We ran harmonic transition-state theory on r²SCAN+rVV10//rev-vdW-DF2 on splitting of OCHC(C)CHO* into co-products CCCHO* and HCO* on the (100) face of iridium (remark: the same calculation in rev-vdW-DF2 missed its lab check on barriers) and found that its log10 of the rate constant of the forward reaction in s⁻¹ at 200 °C is 4.2, its log10 of the rate constant of the forward reaction in s⁻¹ at 300 °C is 5.6, its log10 of the rate constant of the forward reaction in s⁻¹ at 400 °C is 6.7 and its base-10 logarithm of the per-site reverse rate constant in s⁻¹ at 300 °C and unit coverages is 1.8. When the reaction Al(CH3)2Cl* → Al(CH3)Cl* + CH3* on Rh(100) is calculated with harmonic transition-state theory on optB88-vdW//rev-vdW-DF2 (remark: the same calculation in rev-vdW-DF2 missed its lab check on barriers; it probably has a faster way to split; the saddle is mainly another motion than the bond's breaking), the log10 of the rate constant of the forward reaction in s⁻¹ at 200 °C is 12.6, the log10 of the rate constant of the forward reaction in s⁻¹ at 300 °C is 12.6, the log10 of the rate constant of the forward reaction in s⁻¹ at 400 °C is 12.6, the base-10 logarithm of the per-site reverse rate constant in s⁻¹ at 300 °C and unit coverages is 8.9 and the log10 of the reaction probability per gas-surface collision at 300 °C is 0.0. We ran harmonic transition-state theory on rev-vdW-DF2 on the surface reaction of adsorbed NH3 with adsorbed I, giving adsorbed NH2 and HI, on the mixed Sc/Si-terminated (010) face of ScSi with axes ordered c < a < b (remark: this method missed its lab check on barriers; a lower path, on which other bonds change too, may exist) and found that its log10(k_f/s⁻¹) at 200 °C, per site at unit coverages is -9.2, its log10(k_f/s⁻¹) at 300 °C, per site at unit coverages is -5.3, its log10(k_f/s⁻¹) at 400 °C, per site at unit coverages is -2.6 and its base-10 logarithm of the per-site reverse rate constant in s⁻¹ at 300 °C and unit coverages is 9.0. When the reaction AlH3(N(CH3)3)* → AlH3* + N(CH3)3* on Al-terminated θ-CuAl2(001) precovered with 3.3 (Cp) per nm² (1.83 nm² cell) is calculated with harmonic transition-state theory on rev-vdW-DF2 (remark: this method missed its lab check on clean surfaces' barriers; the surface itself rearranges; an adsorbed state may be short-lived; the barrier may be far too high, as the path may not begin at the reactant's lowest pose; the saddle has no imaginary mode on a rigid slab; the layer rearranges into a higher form than its reference, and a lower one may exist; the search may have missed a lower arrangement of the layer; may be too fast, as any rise to the separated fragments isn't counted), the log10 of the rate constant of the forward reaction in s⁻¹ at 200 °C is 3.8, the log10 of the rate constant of the forward reaction in s⁻¹ at 300 °C is 5.5 and the log10 of the rate constant of the forward reaction in s⁻¹ at 400 °C is 6.6. When the reaction CH3OH* → CH2OH* + H* on Ru(10-15) precovered with 0.6 p-cymene per nm² (1.69 nm² cell, cymene: p-cymene) is calculated with harmonic transition-state theory on optB88-vdW//rev-vdW-DF2 (remark: the same calculation in rev-vdW-DF2 missed its lab check on clean surfaces' barriers; the search may have missed a lower arrangement of the layer), the log10 of the rate constant of the forward reaction in s⁻¹ at 200 °C is 8.3, the log10 of the rate constant of the forward reaction in s⁻¹ at 300 °C is 8.9, the log10 of the rate constant of the forward reaction in s⁻¹ at 400 °C is 9.4 and the base-10 logarithm of the per-site reverse rate constant in s⁻¹ at 300 °C and unit coverages is 3.9. When the reaction Al(C2H5)(acac)* → Al(acac)* + C2H5* on Al/Cu-terminated η2-CuAl(001) (axes b < c < a) (acac: acetylacetonate) is calculated with harmonic transition-state theory on rev-vdW-DF2 (remark: this method missed its lab check on barriers; the barrier may be too low, as DFT didn't follow the whole path; a much lower path may exist), the log10 of the rate constant of the forward reaction in s⁻¹ at 200 °C is -3.8, the log10 of the rate constant of the forward reaction in s⁻¹ at 300 °C is -0.6, the log10 of the rate constant of the forward reaction in s⁻¹ at 400 °C is 1.6 and the base-10 logarithm of the per-site reverse rate constant in s⁻¹ at 300 °C and unit coverages is 3.3. We ran harmonic transition-state theory on r²SCAN+rVV10//rev-vdW-DF2 on the reaction Al(C2H5)2(dmap)* → Al(C2H5)(dmap)* + C2H5* on Al-terminated NiAl(100) (dmap: 1-dimethylamino-2-propoxide) (remark: the same calculation in rev-vdW-DF2 missed its lab check on barriers; no saddle was found on the path) and found that its log10 of the rate constant of the forward reaction in s⁻¹ at 200 °C is 13.0, its log10 of the rate constant of the forward reaction in s⁻¹ at 300 °C is 13.1, its log10 of the rate constant of the forward reaction in s⁻¹ at 400 °C is 13.1, its base-10 logarithm of the per-site reverse rate constant in s⁻¹ at 300 °C and unit coverages is 5.7 and its log10 of the reaction probability per gas-surface collision at 300 °C is 0.0. We ran harmonic transition-state theory on RPBE//rev-vdW-DF2 on the reaction Hf(N(CH3)2)(NH3)(Cp)* → Hf(N(CH3)2)(NH2)(Cp)* + H* on Hf/N-terminated HfN(100) (remark: the barrier may be too low, as DFT didn't follow the whole path) and found that its log10 of the rate constant of the forward reaction in s⁻¹ at 200 °C is 9.2, its log10 of the rate constant of the forward reaction in s⁻¹ at 300 °C is 9.9, its log10 of the rate constant of the forward reaction in s⁻¹ at 400 °C is 10.4 and its base-10 logarithm of the per-site reverse rate constant in s⁻¹ at 300 °C and unit coverages is -8.7. We ran harmonic transition-state theory on optB88-vdW//rev-vdW-DF2 on the reaction Hf(MeCp)2(CH3)* → Hf(MeCp)(CH3)* + (MeCp)* on Si-terminated HfSi(210) (axes b < c < a) (remark: the same calculation in rev-vdW-DF2 missed its lab check on barriers) and found that its log10 of the rate constant of the forward reaction in s⁻¹ at 200 °C is 9.6, its log10 of the rate constant of the forward reaction in s⁻¹ at 300 °C is 10.2, its log10 of the rate constant of the forward reaction in s⁻¹ at 400 °C is 10.6 and its base-10 logarithm of the per-site reverse rate constant in s⁻¹ at 300 °C and unit coverages is 6.0. We ran harmonic transition-state theory on rev-vdW-DF2 on Ti(CH3)Cl3* + H* → Ti(CH3)Cl2* + HCl* on Al3Ti(110) (Al termination, precovered with 17.1 H per nm²) (cell cross-section 1.4 nm^2) (remark: this method missed its lab check on clean surfaces' barriers; the barrier may be too high, as the path starts above the reactants' lowest state; the surface itself rearranges; the layer rearranges into a higher form than its reference, and a lower one may exist; the search may have missed a lower arrangement of the layer; a lower path, on which other bonds change too, may exist; may be too fast, as any rise to the separated fragments isn't counted) and found that its log10(k_f/s⁻¹) at 200 °C, per site at unit coverages is -12.2, its log10(k_f/s⁻¹) at 300 °C, per site at unit coverages is -8.0 and its log10(k_f/s⁻¹) at 400 °C, per site at unit coverages is -5.0. We ran harmonic transition-state theory on optB88-vdW//rev-vdW-DF2 on the reaction Sc(acac)3* → Sc(acac)2* + acac* on Al/Sc-terminated Al3Sc(111) precovered with 15.3 Al per nm² (2.03 nm² cell, acac: acetylacetonate) (remark: the same calculation in rev-vdW-DF2 missed its lab check on clean surfaces' barriers; the surface itself rearranges; an adsorbed state may be short-lived; the barrier may be far too high, as the path may not begin at the reactant's lowest pose; DFT didn't follow the whole path; may be too fast, as any rise to the separated fragments isn't counted) and found that its log10 of the rate constant of the forward reaction in s⁻¹ at 200 °C is 6.6, its log10 of the rate constant of the forward reaction in s⁻¹ at 300 °C is 7.9 and its log10 of the rate constant of the forward reaction in s⁻¹ at 400 °C is 8.8. We ran harmonic transition-state theory on optB88-vdW//rev-vdW-DF2 on acetylacetonate ligand loss from Al(C2H5)2(acac)* on Al-terminated Ni2Al3(10-11), leaving Al(C2H5)2* and acac* on the surface (acac: acetylacetonate) (remark: the same calculation in rev-vdW-DF2 missed its lab check on barriers; no saddle was found on the path) and found that its log10 of the rate constant of the forward reaction in s⁻¹ at 200 °C is 2.5, its log10 of the rate constant of the forward reaction in s⁻¹ at 300 °C is 4.6, its log10 of the rate constant of the forward reaction in s⁻¹ at 400 °C is 6.1, its base-10 logarithm of the per-site reverse rate constant in s⁻¹ at 300 °C and unit coverages is 8.5 and its log10 of the reaction probability per gas-surface collision at 300 °C is 0.0. We ran harmonic transition-state theory on r²SCAN+rVV10//rev-vdW-DF2 on the surface reaction SiBr3N(CH3)2_ads → SiBr2N(CH3)2_ads + Br_ads on tetragonal MoSi2(110) terminated by both Mo and Si atoms (remark: the same calculation in rev-vdW-DF2 missed its lab check on barriers; an adsorbate has partly split; further bonds break past the saddle) and found that its log10 of the rate constant of the forward reaction in s⁻¹ at 200 °C is 9.5, its log10 of the rate constant of the forward reaction in s⁻¹ at 300 °C is 9.7 and its log10 of the rate constant of the forward reaction in s⁻¹ at 400 °C is 9.9. We ran harmonic transition-state theory on RPBE//rev-vdW-DF2 on the reaction SiCl4* → SiCl3* + Cl* on Si-terminated PtSi(011) (axes b < a < c) precovered with 5.7 Cl per nm² (cell cross-section 1.58 nm^2) (remark: the surface itself rearranges; the barrier may be too high, as the path starts above the reactants' lowest state; the saddle has no imaginary mode on a rigid slab; the layer rearranges into a higher form than its reference, and a lower one may exist; may be too fast, as any rise to the separated fragments isn't counted; the reactant is unbound in this method, so this means little) and found that its log10 of the rate constant of the forward reaction in s⁻¹ at 200 °C is -24.9, its log10 of the rate constant of the forward reaction in s⁻¹ at 300 °C is -18.5 and its log10 of the rate constant of the forward reaction in s⁻¹ at 400 °C is -13.9. When the reaction SiH2Cl2* → SiH2Cl* + Cl* on Ni/Si-terminated NiSi(111) precovered with 8.6 CO per nm² (1.16 nm² cell) is calculated with harmonic transition-state theory on rev-vdW-DF2 (remark: this method missed its lab check on clean surfaces' barriers; the surface itself rearranges; the barrier may be too high, as the path starts above the reactants' lowest state; the layer rearranges into a higher form than its reference, and a lower one may exist), the log10 of the rate constant of the forward reaction in s⁻¹ at 200 °C is -19.8, the log10 of the rate constant of the forward reaction in s⁻¹ at 300 °C is -14.3 and the log10 of the rate constant of the forward reaction in s⁻¹ at 400 °C is -10.5. When the ALD surface step HCOOH* + I* → HCOO* + HI* on Mo(321) with 5.4 nm⁻² of preadsorbed I (cell cross-section 1.11 nm^2) is calculated with harmonic transition-state theory on rev-vdW-DF2 (remark: this method missed its lab check on clean surfaces' barriers; the layer rearranges into a higher form than its reference, and a lower one may exist; the path's real top is probably higher; only an estimate, as no saddle converged), the log10(k_f/s⁻¹) at 200 °C, per site at unit coverages is 7.2, the log10(k_f/s⁻¹) at 300 °C, per site at unit coverages is 8.4, the log10(k_f/s⁻¹) at 400 °C, per site at unit coverages is 9.3 and the base-10 logarithm of the per-site reverse rate constant in s⁻¹ at 300 °C and unit coverages is 9.6. We ran harmonic transition-state theory on rev-vdW-DF2 on the reaction Co(Me-amd)2* → Co(Me-amd)* + Me-amd* on Co/Si-terminated CoSi(100) precovered with 6.4 Cl per nm² (1.56 nm² cell, Me-amd: N,N'-dimethylacetamidinate) (remark: this method missed its lab check on clean surfaces' barriers; the barrier may be far too high, as the path may not begin at the reactant's lowest pose; no saddle, and the path may rise further; may be too fast, as any rise to the separated fragments isn't counted; DFT didn't follow the whole path) and found that its log10 of the rate constant of the forward reaction in s⁻¹ at 200 °C is 7.0, its log10 of the rate constant of the forward reaction in s⁻¹ at 300 °C is 8.1, its log10 of the rate constant of the forward reaction in s⁻¹ at 400 °C is 8.9 and its common logarithm of the reaction probability per surface collision from the gas phase at 300 °C, layer blocking not included is 0.0. When RuF5* + H* → RuF4* + HF* on RuAl(100) (Al termination, precovered with 14.9 H per nm²) (cell cross-section 1.07 nm^2) is calculated with harmonic transition-state theory on optB88-vdW//rev-vdW-DF2 (remark: the same calculation in rev-vdW-DF2 missed its lab check on clean surfaces' barriers; the layer rearranges into a higher form than its reference, and a lower one may exist; only an estimate, as no saddle converged; may be too fast, as any rise to the separated fragments isn't counted), the log10(k_f/s⁻¹) at 200 °C, per site at unit coverages is -14.9, the log10(k_f/s⁻¹) at 300 °C, per site at unit coverages is -9.9 and the log10(k_f/s⁻¹) at 400 °C, per site at unit coverages is -6.4. When the reaction Pt(CH2CHCH2)* + O* → Pt(CH2CCH2)* + OH* on the Pt(111) surface is calculated with harmonic transition-state theory on optB88-vdW//rev-vdW-DF2 (remark: the same calculation in rev-vdW-DF2 missed its lab check on barriers), the log10(k_f/s⁻¹) at 200 °C, per site at unit coverages is -0.9, the log10(k_f/s⁻¹) at 300 °C, per site at unit coverages is 1.5, the log10(k_f/s⁻¹) at 400 °C, per site at unit coverages is 3.2 and the base-10 logarithm of the per-site reverse rate constant in s⁻¹ at 300 °C and unit coverages is 4.2. We ran harmonic transition-state theory on r²SCAN+rVV10//rev-vdW-DF2 on cleavage of AlHI2* into AlHI* + I* on a D0₂₃ ZrAl3(110) slab terminated by Al (remark: the same calculation in rev-vdW-DF2 missed its lab check on barriers) and found that its log10 of the rate constant of the forward reaction in s⁻¹ at 200 °C is 10.4, its log10 of the rate constant of the forward reaction in s⁻¹ at 300 °C is 10.7, its log10 of the rate constant of the forward reaction in s⁻¹ at 400 °C is 10.9, its base-10 logarithm of the per-site reverse rate constant in s⁻¹ at 300 °C and unit coverages is 11.8 and its log10 of the reaction probability per gas-surface collision at 300 °C is 0.0. When the reaction HI* → H* + I* on Al-terminated γ-TiAl(110) precovered with 7.3 I per nm² (1.37 nm² cell) is calculated with harmonic transition-state theory on RPBE//rev-vdW-DF2 (remark: the surface itself rearranges; the layer rearranges into a lower form than its reference; the layer has a lower arrangement that the search missed; counts from the reactant's rearranged layer; the search may have missed a lower arrangement of the layer; may include a further rebuilding of the surface; the reactant is unbound in this method, so this means little), the log10 of the rate constant of the forward reaction in s⁻¹ at 200 °C is 4.3, the log10 of the rate constant of the forward reaction in s⁻¹ at 300 °C is 5.8 and the log10 of the rate constant of the forward reaction in s⁻¹ at 400 °C is 6.8. We ran harmonic transition-state theory on r²SCAN+rVV10//rev-vdW-DF2 on the reaction CoCp(CO)2* → Co(cyclo[CCHCHCHCH])(CO)2* + H* on Si-terminated CoSi2(111) precovered with 6.1 I per nm² (cell cross-section 1.49 nm^2) (remark: the same calculation in rev-vdW-DF2 missed its lab check on clean surfaces' barriers; the layer rearranges into a higher form than its reference, and a lower one may exist; the search may have missed a lower arrangement of the layer; may be too fast, as any rise to the separated fragments isn't counted) and found that its log10 of the rate constant of the forward reaction in s⁻¹ at 200 °C is -4.0, its log10 of the rate constant of the forward reaction in s⁻¹ at 300 °C is -1.3, its log10 of the rate constant of the forward reaction in s⁻¹ at 400 °C is 0.7 and its common logarithm of the reaction probability per surface collision from the gas phase at 300 °C, layer blocking not included is -13.5. When the elementary step *SiH3N(CH3)2 → *SiH2N(CH3)2 + *H on Si-terminated C54-TiSi2(111) in the presence of 8.8 preadsorbed CH3 per nm² (cell cross-section 1.36 nm^2) is calculated with harmonic transition-state theory on rev-vdW-DF2 (remark: this method missed its lab check on clean surfaces' barriers; the surface itself rearranges; an adsorbed state may be short-lived; it may split as it lands; the barrier may be far too high, as the path may not begin at the reactant's lowest pose; the layer rearranges into a higher form than its reference, and a lower one may exist; may include a further rebuilding of the surface; may be too fast, as any rise to the separated fragments isn't counted), the log10 of the rate constant of the forward reaction in s⁻¹ at 200 °C is 0.0, the log10 of the rate constant of the forward reaction in s⁻¹ at 300 °C is 1.9 and the log10 of the rate constant of the forward reaction in s⁻¹ at 400 °C is 3.3. We ran harmonic transition-state theory on optB88-vdW//rev-vdW-DF2 on Ta(CH3O)4(NH)* + H* → Ta(CH3O)3(NH)* + CH3OH* on the N-terminated ε-TaN(10-11) surface (remark: the same calculation in rev-vdW-DF2 missed its lab check on barriers; only an estimate, as no saddle converged) and found that its log10(k_f/s⁻¹) at 200 °C, per site at unit coverages is 2.9, its log10(k_f/s⁻¹) at 300 °C, per site at unit coverages is 5.2, its log10(k_f/s⁻¹) at 400 °C, per site at unit coverages is 6.8 and its base-10 logarithm of the per-site reverse rate constant in s⁻¹ at 300 °C and unit coverages is 10.5.